{"formula": "Ti4CuInN2", "sg": "P-6m2", "xc": "r²SCAN", "electrons per atom (filled shells, Ti 3d)": 2.7, "band centre from the Fermi level (filled shells, Ti 3d) [eV]": -2.39, "electrons per atom (filled shells, Cu 3d)": 9.7, "band centre from the Fermi level (filled shells, Cu 3d) [eV]": -2.97, "electrons per atom (filled shells, In 5s)": 1.1, "band centre from the Fermi level (filled shells, In 5s) [eV]": -5.95}
{"formula": "Ni2Rh2IrPt2", "sg": "C2/m", "xc": "r²SCAN", "magnetisation [T]": 0.51, "spin polarisation at Fermi level [%]": -6}
{"formula": "KBiO2", "sg": "C2/c", "xc": "r²SCAN", "electrons per atom (filled shells, K 3p)": 6.0, "band centre from the valence band top (filled shells, K 3p) [eV]": -12.45, "electrons per atom (filled shells, Bi 6s)": 1.6, "band centre from the valence band top (filled shells, Bi 6s) [eV]": -8.58, "electrons per atom (filled shells, Bi 6p)": 1.6, "band centre from the valence band top (filled shells, Bi 6p) [eV]": -3.09}
{"formula": "RuGe4P4", "sg": "P1", "xc": "r2SCAN shifted to the HSE06 gap", "theoretical onset above band gap [eV]": 0.18, "onset of direct absorption at 10 per μm [eV]": 2.60, "direct absorption at 589 nm [per μm]": 1.1, "efficiency of an ideal solar cell 0.5 μm thick by direct absorption [%]": 19.0}